First-principles data

SevenNet-0 (machine-learned potential) run on trigonal VSiC2 (P3m1), neutral C-site vacancy (v_C) (site 1 of 6), 48-site supercell, all Δμ = 0 relative to the elemental phases finished: formation energy = 1.3 eV
r2SCAN run on orthorhombic Ag2LiCsBr4 (I222) finished: electron band mass = 0.51 m0
PBEsol run on trigonal NaKPH(11-20) surface (P3m1), 7.4 Å thin film finished: E_vac − E_CBM = 2.3 eV
r2SCAN run on tetragonal Ag3Au12Cr (P4/mmm) finished: DOS within ~0.4 eV of EF = 0.321 states/eV per atom, spin polarisation near the Fermi level = 4.15 %, largest local spin magnetic moment μ_spin = 3.985 Bohr magnetons
SevenNet-0 (machine-learned potential) run on orthorhombic Al6Co5Ru(010) surface (Cmmm), 12.1 Å thin film finished: specific surface energy = 2.2 J/m2
PBEsol run on tetragonal Mn2PrGe2 (I4/mmm) (remark: doubtful) finished: formation energy from the elements = -0.5 eV per atom
r²SCAN+SOC run on W2MoGe2Si4 (I4mm), (110) surface, 4.6 Å film (remark: doubtful: it includes the strain energy of another functional's geometry) finished: specific surface energy = 2.1 J/m2
PET-OMat-S (machine-learned potential) run on tetragonal IrFeLaSi2(100) surface (I-4m2), 10.2 Å thin film finished: specific surface energy = 1.7 J/m2
PBEsol run on CrVO4-type PVO4, Sn dopant on a P site (Sn_P), sublattice concentration 1/6 (remark: not the ground state) finished: DOS within ~0.4 eV of EF = 0.421 states/eV per atom, spin polarisation near the Fermi level = 99.24 %, total magnetization of the cell = 11 Bohr magnetons, largest local spin magnetic moment μ_spin = 1.571 Bohr magnetons
HSE06 run on cubic Ga7Ag (Fm-3m), Si dopant on a Ga site (Si_Ga) (next to 12 Ga), sublattice concentration 1/28 (remark: doubtful) finished: DOS within ~0.4 eV of EF = 0.363 states/eV per atom
PBEsol run on orthorhombic Al3Cu2NiZrSc2 (Amm2), neutral Sc-on-Cu antisite (Sc_Cu), 36-site supercell, all Δμ = 0 relative to the elemental phases finished: formation energy = 2.4 eV
rVV10 run on In3Se4 (R-3m), Er substituting for In (6-fold site), 1 in 12 finished: substitutional energy = -2.9 eV
r2SCAN run on Pb2FeNbO6 (Amm2) (remark: not the ground state) finished: DOS within ~0.4 eV of EF = 0.135 states/eV per atom, spin polarisation near the Fermi level = -70.01 %, largest local spin magnetic moment μ_spin = 4.040 Bohr magnetons; vs expt.: PbFe0.5Nb0.5O3 (alloy, rhombohedral perovskite, R3): ordered moment 0.8 μB (polycrystal, for Fe, 77 K, neutron diffraction)
PBEsol run on rutile GeO2 (P42/mnm), Mg dopant on a Ge site (Mg_Ge), sublattice concentration 1/8 (remark: doubtful) finished: substitutional energy = 1.8 eV
r²SCAN+D3(BJ)-ATM run on tetragonal AlRu4Ti3(100) surface (I4/mmm), 10.7 Å thin film finished: calculated electronic band gap = 0.0 eV
PBEsol run on GaNi2Mg, (110)-cut slab, thickness ≈ 8 Å, Al substituted for the outermost Ga finished: E_vac − EF = 4.3 eV
r2SCAN run on rhombohedral Ni3Mg2As (R-3m) finished: unit-cell edge length a = 4.997 Å, lattice parameter c = 11.18 Å
HSE06 run on angelellite (Fe4As2O11), Sn dopant on a Fe site (Sn_Fe) (site 2 of 2), sublattice concentration 1/8 (remark: not the ground state) finished: calculated largest gap near EF = 1.384 eV, calculated electronic gap between occupied and empty levels = 0.305 eV, total magnetization of the cell = 34 Bohr magnetons, largest local spin magnetic moment μ_spin = 4.132 Bohr magnetons
r²SCAN+SOC run on hexagonal Sn2Ta(0001) surface (P6222), 7.4 Å thin film finished: DOS within ~0.2 eV of EF = 0.912 states/eV per atom
HSE06 run on Sc2S2Se (Immm), Ti substituting for Sc, 1 in 18 finished: substitutional energy = 1.6 eV
rVV10 run on NbVS5 (P21/m), W substituting for V, 1 in 4 finished: substitutional energy = 0.7 eV
PBEsol run on orthorhombic GaAu (Pnma), Si dopant on a Ga site (Si_Ga), Si doping level: 12.5% finished: DOS within ~0.4 eV of EF = 0.255 states/eV per atom
r²SCAN+D3(BJ) run on tetragonal YLiB4H16 (P-42m), neutral H-site vacancy (V_H) (site 1 of 3), 44-atom supercell finished: mean outward relaxation of the nearest neighbours around the defect = 0.014 Å, max. displacement of host atoms = 1.572 Å
HSE06 run on cubic TlLiCs2Cl6 (Fm-3m), neutral Cl-site vacancy (V_Cl), 30-atom supercell finished: calculated largest gap near EF = 2.028 eV, calculated electronic gap between occupied and empty levels = 0.753 eV, largest local spin magnetic moment μ_spin = 0.335 Bohr magnetons